DFT results

* otherwise bare Si(001)-(2×1), reaction AsHC(CH3)3* → AsH* + H* + CH2C(CH3)2(g) (β-hydride elimination; the group's β H atom goes to a surface Si atom that is two bonds from its site) at the two atoms of one dimer (Si-AsHC(CH3)3 and Si-H), slab model with a 2.36 nm² lateral cell: r²SCAN+rVV10 (remark: a bare dimer is flat rather than buckled in some state) formed H-Si bond length in the final state (FS) 1.49 Å